Calculated properties

solution-phase oxidation by ClO⁻ of the Ge–Si linkage in Ge(SiH3)3–SiH3 (a cluster mimicking SiGe, with water as solvent), 3 further explicit waters, etchant at 1 mol/L, multistep oxidation by r²SCAN-D4/SMD//B3LYP-D4 (remark: this method missed its lab check) => G_rel of the reactant complex (RC) at 25 °C, with the infinitely separated reactants set to zero 38.9 kJ mol⁻¹, Gibbs free energy of the first transition state (Si-O bond formation) relative to the separated reactants at 25 °C 44.3 kJ mol⁻¹, Gibbs energy change on forming the intermediate (bond not yet broken) from the isolated reactants at 25 °C 40.6 kJ mol⁻¹, Gibbs energy of the second transition state relative to the separated reactants (Ge-O forms, Ge-Si breaks and O-Cl breaks, 25 °C) 31.1 kJ/mol, ΔG of the product complex vs. separated reactants (25 °C) -346.5 kJ mol⁻¹